Computed values

At the r²SCAN+rVV10 level, MoF6 adsorbed on a full inhibitor layer of ethanol (bound by EtOH → C2H5O* + ½ H2; 6.7 per nm²), less one molecule per cell, on bare (100) face of TiN (1.78 nm² supercell) shows a nearest-neighbour distance from the molecule's F to surface Ti of 1.94 angstrom, an elevation of the precursor's Mo above the highest non-hydrogen atom of the undisturbed layer of -1.3 angstrom and a Bader net charge of the adsorbate of -1.62 e.